DFT results

A (001)-oriented film of Sr2NF (thickness: approx. 13 Å) was studied in GGA-PBEsol, where its a-axis length equals 7.472 Å, its lattice constant b equals 7.472 Å, its nearest-neighbor distance averaged over all atoms equals 2.535 Å and its thickness between the outermost atoms equals 10.64 Å. A P substitutional on Se (site 1 of 3) in TiSn4S7Se3 (P3m1) (11.1% P-doped) was studied in r2SCAN+D3(BJ), where its a-axis length equals 3.663 Å, its c lattice constant equals 29.53 Å, its avg. dopant–NN distance (3 neighbors) equals 2.464 Å and its ΔV/V (per-atom volumes) equals -1.271 %. Within HISS, TiMo (Pmmn) is found to have a N(E) within ~0.4 eV of EF of 0.658 states/eV per atom. Within HSE, the (11-20) surface of Ir2CoZn (R3m) (5.4 Å slab) is found to have a net magnetic moment μ of 0.77 μ_B/atom. A (11-20) film of BaSrCuGe (about 9 Å thick (on the ordered crystal's own axes)) was studied in DFT-LDA, where its E_vac − EF equals 2.87 eV. Within HSE, a neutral Al vacancy (4-fold site) in SrAl3Si (I4mm) (45-atom cell) is found to have a N(E) within ~0.4 eV of EF of 0.291 states/eV per atom. Within GGA-PBEsol, a neutral As vacancy (site 7 of 8) in In7AlAs8 (R3m) (48-atom cell, from the pure elements) is found to have a formation energy of 2.39 eV. Within DFT-LDA, Rb2RuCl4Br2 (I4/mmm) (remark: doubtful: it includes the strain energy of another functional's geometry) is found to have an E_f of -1.47 eV per atom. Within PBEsol+DMFT, Co8Ge (I4/mmm) is found to have a largest local d moment surviving at long times in the paramagnet of 0.745 Bohr magnetons and a largest instantaneous d-electron local moment of 1.591 Bohr magnetons. Neutral Al on the Nb site (15-fold site) in Nb3AlC (Cmcm) (supercell size: 30 atoms) was studied in r²SCAN, where its N(E) within ~0.4 eV of EF equals 0.439 states/eV per atom. Within r²SCAN, the (110) surface of Ta3Au (P4/mmm) (9.5 Å slab) is found to have a surface energy σ of 2.24 J/m^2. A neutral Al vacancy defect (site 6 of 7) in Al7P6As (R3m) (supercell size: 56 atoms) was studied in r²SCAN, where its average outward displacement of the defect's nearest neighbors equals 0.067 Å and its maximum host-atom displacement Δr_max equals 0.079 Å.